{"formula": "amorphous indium-zinc oxide (2:1 In:Zn)", "case": "In atom (bonded to 5 O; 3.64 Å from the defect) at an O vacancy (charge +2; the missing O was bonded to 2 In and 1 Zn; nearest metals In at 2.4 Å, Zn at 2.6 Å, In at 2.8 Å, In at 3.0 Å and In at 3.1 Å)", "xc": "r²SCAN", "remark": "such values missed their lab check, which had only other elements; a learned potential made the glass", "C_Q(¹¹⁵In) [MHz]": -229, "electric-field-gradient (EFG) asymmetry η": 0.61}
{"formula": "InGaZnO4 in the amorphous phase", "case": "In atom (bonded to 4 O and 1 H; to 5 O without the defect; 1.67 Å from the defect) at an O vacancy holding one H (charge -1; as H on metal; the missing O was bonded to 3 In and 1 Zn; nearest metals In at 1.7 Å, Zn at 1.7 Å, In at 2.1 Å, In at 2.5 Å and Ga at 3.6 Å)", "xc": "HSE06 on r2SCAN geometries", "remark": "such values missed their lab check, which had only other elements; a learned potential made the glass; it may ionize in a larger cell; metals trap two of the electrons, and in HSE06 such forms are almost never as stable as charge +1", "C_Q(¹¹⁵In) [MHz]": -199}
{"formula": "amorphous indium-gallium oxide (2:1 In:Ga)", "case": "In atom (bonded to 5 O; 3.86 Å from the defect) at an O vacancy (charge 0; the missing O was bonded to 4 In; nearest metals In at 1.8 Å, In at 2.1 Å, In at 2.3 Å, In at 2.7 Å and Ga at 3.7 Å)", "xc": "r²SCAN", "remark": "such values missed their lab check, which had only other elements; a learned potential made the glass", "C_Q(¹¹⁵In) [MHz]": 353, "electric-field-gradient (EFG) asymmetry η": 0.26}
{"formula": "amorphous phase of In-Ga-Zn-O with 4:1:1 cation stoichiometry", "case": "In atom (bonded to 5 O; 2.77 Å from the defect) at an O vacancy (charge +2; the missing O was bonded to 2 In and 1 Ga; nearest metals In at 2.3 Å, Ga at 2.6 Å, In at 2.8 Å, Zn at 3.0 Å and In at 3.8 Å)", "xc": "r²SCAN", "remark": "such values missed their lab check, which had only other elements; a learned potential made the glass", "C_Q(¹¹⁵In) [MHz]": 457, "electric-field-gradient (EFG) asymmetry η": 0.24}
{"formula": "amorphous indium-zinc oxide (5:1 In:Zn)", "case": "In atom (bonded to 6 O; 3.26 Å from the defect) at interstitial H (charge -1; as a hydroxyl; nearest metals Zn at 2.5 Å, In at 2.7 Å, In at 2.9 Å, In at 2.9 Å and In at 3.1 Å)", "xc": "r²SCAN", "remark": "such values missed their lab check, which had only other elements; a learned potential made the glass; it may ionize in a larger cell; metals trap two of the electrons, and in HSE06 such forms are almost never as stable as charge +1; includes a lasting rearrangement of the glass", "C_Q(¹¹⁵In) [MHz]": -214, "electric-field-gradient (EFG) asymmetry η": 0.83}
{"formula": "In2O3 in the amorphous phase", "case": "In atom (bonded to 4 O at 2.04 to 2.10 Å), defect-free, quenched sample 5", "xc": "r2SCAN with semicore states", "remark": "such values missed their lab check, which had only other elements; a learned potential made the glass", "C_Q(¹¹⁵In) [MHz]": 279}
{"formula": "amorphous indium-gallium oxide (3:1 In:Ga)", "case": "In atom (bonded to 5 O; 3.37 Å from the defect) at interstitial H (charge +1; as a hydroxyl; nearest metals In at 2.6 Å, In at 2.6 Å, In at 2.6 Å, In at 2.8 Å and In at 3.2 Å)", "xc": "r²SCAN", "remark": "such values missed their lab check, which had only other elements; a learned potential made the glass; includes a lasting rearrangement of the glass", "C_Q(¹¹⁵In) [MHz]": 195, "electric-field-gradient (EFG) asymmetry η": 0.57}
{"formula": "amorphous phase of In-Ga-Zn-O with 2:3:1 cation stoichiometry", "case": "In atom (bonded to 6 O at 2.07 to 2.40 Å), defect-free, quenched sample 3", "xc": "LAK on r2SCAN geometries", "remark": "such values missed their lab check, which had only other elements; a learned potential made the glass", "C_Q(¹¹⁵In) [MHz]": -253}